Hf6PtAl2 in P-62m, r2SCAN lattice parameters and atomic positions by HSE06 + Boltzmann transport with a constant mean free path (remark: the same calculation in r2SCAN missed its lab check; so anisotropic that a polycrystal's value can lie far from the mean) → ordinary RH (B ∥ a, B → 0, 295 K) -4.07 ×10⁻¹⁰ m³/C, low-field ordinary Hall coeff. (295 K, B ∥ c, n-type negative) 20.0 ×10⁻¹⁰ m³/C, orientation-averaged normal Hall coefficient at 295 K (low field, negative for n-type conduction) 3.96 ×10⁻¹⁰ m³/C
reaction Al(CH3)3* → Al(CH3)2* + CH3* on Al-terminated RuAl(100) precovered with 6.5 CH3 per nm², surface cell area 1.07 nm² by optB88-vdW//rev-vdW-DF2 (remark: the same calculation in rev-vdW-DF2 missed its lab check on clean surfaces' barriers; the layer rearranges into a higher form than its reference, and a lower one may exist; only an estimate, as no saddle converged) → activation energy (Ea) relative to the adsorbed reactant state 1.32 eV, transition-state energy relative to the gas-phase reactant 0.73 eV
free-standing (100) slab of tetragonal (P42/nmc) ZrO2 with 8 cation layers, 1 adsorbed HF per face per 37 Å² surface unit cell, indices based on a 3.6 × 3.6 × 5.2 Å unit cell by LDA on r2SCAN+rVV10 geometries (remark: not checked against measurements) → surface energy σ (mean of both faces, relative to the crystal and free HF at 0 K) 0.5 J m⁻², relative energy (references: bulk monoclinic P21/c and free HF, 0 K) 211.9 meV per cation, energy of the parent bulk crystal relative to the bulk monoclinic (P21/c) phase 54.7 meV per cation
formation of TaF2* and an adsorbed nitrogen atom from TaNF2* on nitrogen-terminated ε-TaN(10-11) by r2SCAN+rVV10//rev-vdW-DF2 (remark: the same calculation in rev-vdW-DF2 missed its lab check; the saddle has no imaginary mode on a rigid slab) → activation energy (Ea) relative to the adsorbed reactant state 1.52 eV